- hydroxylated anatase TiO$_{2}$(001) surface (4.7 terminal OH/nm²), surface Ti atom (bonded to 4 O, and to O of the adsorbate; 1.6 Å below the adsorbate-free surface's top heavy atom) beside the adsorbed product of the step OH* + HCOOH → O2CH* + H2O, coverage 0.78 per nm²: HSE06 ΔSCF on r2SCAN+rVV10 geometries (remark: the real surface's full reconstruction is left out; the product may have lower forms; less sure for a transition metal in a compound) E$_{B}$(Ti 2p3/2) − E$_{B}$(substrate Ti 2p3/2) -0.46 eV
- clean TiN(100) slab, surface Ti atom (bonded to H and 5 N; 0.1 Å above the adsorbate-free surface's top heavy atom; one of 2 alike) beside the adsorbed product of the step H2 → H* + H* (H2 dissociates at a bond to H), coverage 0.86 per nm²: r2SCAN ΔSCF on r2SCAN+rVV10 geometries (remark: its lab check passed, but had no case like this; the product may have lower forms) E$_{B}$(Ti 2p3/2) − E$_{B}$(substrate Ti 2p3/2) 0.28 eV, Ti 2p3/2 XPS shift due to initial-state effects, measured from the substrate's own peak 0.18 eV, Ti 2p3/2 final-state shift vs. the substrate line 0.10 eV
- clean C54-TiSi$_{2}$(001), surface Ti atom (bonded to H and 8 Si, and to Si of the adsorbate; level with the adsorbate-free surface's top heavy atom) beside intact adsorbed SiH2, coverage 0.64 per nm²: r2SCAN ΔSCF on r2SCAN+rVV10 geometries (remark: its lab check passed, but had no case like this; the thin slab distorts; the surface is metastable, as it has a lower form) E$_{B}$(Ti 2p3/2) − E$_{B}$(substrate Ti 2p3/2) 0.41 eV, Ti 2p3/2 XPS shift due to initial-state effects, measured from the substrate's own peak 0.74 eV, Ti 2p3/2 final-state shift vs. the substrate line -0.33 eV